CoRh (P4/nmm, #129)
functional: GGA-PBEsol
ΔEf: 0.1 eV per atom

La2CoCrO6 (Fm-3m)
functional: r²SCAN
mean atomic volume: 11 Å3/atom

NaGe2N3 (Cmc21)
functional: the Bethe-Salpeter equation (on r2SCAN's bands)
Eb^BSE (lowest singlet exciton): 0.176 eV
first bright exciton energy above S1: 0.000 meV
E(first non-dark singlet) − E(S1): 0.000 meV
total oscillator strength per unit volume of the lowest-energy bright exciton: 0.33 per nm³
oscillator strength of the first bright exciton along its strongest polarization direction: 1.0 per nm³

H2NaPd2 (R-3m, #166)
functional: r²SCAN
Fermi-level DOS projected onto H s states: 0.050 per eV per atom of any kind

CoI5Mo (C2/m, #12), double counting: following, kelvin: 600
functional: PBEsol+DMFT at 600 K, paramagnetic
DMFT band gap in the paramagnetic phase: 0.0 eV
largest dynamically screened local magnetic moment along a single axis in the paramagnetic phase (DMFT): 2.1 Bohr magnetons
maximum instantaneous local moment along a single axis (DMFT): 2.51 Bohr magnetons

RbF·H2O (Cmce, #64)
functional: a learned potential, harmonic, on a structure that the potential relaxed and DFT didn't
lowest zone-center optical phonon frequency (MLIP, imaginary shown as negative): -41 cm-1
highest zone-centre mode wavenumber from an ML force field neglecting LO/TO splitting: 3515 cm-1
minimum phonon frequency over cell-doubling q-points with a machine-learned interatomic potential (negative values denote imaginary frequencies): -42 cm-1
wavenumber of the largest imaginary mode from a machine-learned force field (written as negative, 0 if absent): -42 cm-1
MLIP maximum phonon frequency: 3576 cm-1

B4CaTa (P6/mmm, #191)
functional: GGA-PBE
ΔEf: -0.5 eV per atom

B2Be2Fe (C2/m, #12)
functional: r²SCAN
mean atomic volume: 8 Å3/atom

RbSbS2 (P-1)
functional: r2SCAN+rVV10
density: 3.85 g cm⁻³
decomposition energy ΔEd (compound minus competing phases): -29 meV per atom
cohesive energy per atom: 3.32 eV per atom

AsAuSrYb (F-43m, #216)
functional: GGA-PBE
ΔEf: -0.9 eV per atom

Na4PdS3 (Immm, #71)
functional: optB86b-vdW
density: 3.01 g cm⁻³
decomposition energy ΔEd (compound minus competing phases): 89 meV per atom

HfPdAl (Pnma)
functional: r²SCAN
ΔEf: -0.7 eV per atom